SiO<sub>2</sub> (amorphous) with 2.1 × 10¹⁴ OSiMe3/cm² and 2.1 × 10¹⁴ OH/cm², etch step (*O)3Si(OSi(CH3)3) + HF(g) + H2O(g) → (*O)2SiF(OSi(CH3)3) + *OH + H2O(g) (HF breaking the Si-O back bond, with H2O as the proton's relay), Si site with initial Si-O bond lengths of 1.59, 1.61, 1.65 and 1.65 Å, cleavage of the 1.61 Å bond, 1.45 nm² surface cell by HSE06-D3(BJ)//r2SCAN+rVV10 (remark: one patch of a glass that a learned potential made; one site of one small amorphous model) → theoretical gap of the thin slab with its surface states (before the step) 6.50 eV, highest occupied level of the slab (before the step, relative to vacuum) -7.68 eV, lowest unoccupied level of the slab (before the step, relative to vacuum) -1.18 eV, theoretical gap of the thin slab with its surface states (after the step, with any gaseous product gone) 6.63 eV, highest occupied level of the slab (after the step, with any gaseous product gone, relative to vacuum) -7.72 eV, lowest unoccupied level of the slab (after the step, with any gaseous product gone, relative to vacuum) -1.10 eV
Ge(111):H (1 H per top Ge), etch step (*Ge)GeH2(OH) + HCl(g) → *GeH + GeH2Cl(OH)(g) (HCl breaking the last Ge-Ge back bond), 1.25 nm² surface cell by HSE06-D3(BJ)//r2SCAN+rVV10 (remark: its k-points omit Γ, so the gap may be too wide) → theoretical gap of the thin slab with its surface states (before the step) 1.82 eV, highest occupied level of the slab (before the step, relative to vacuum) -5.07 eV, lowest unoccupied level of the slab (before the step, relative to vacuum) -3.25 eV, theoretical gap of the thin slab with its surface states (at the transition state) 1.82 eV, theoretical gap of the thin slab with its surface states (after the step, with any gaseous product gone) 1.82 eV, highest occupied level of the slab (after the step, with any gaseous product gone, relative to vacuum) -4.87 eV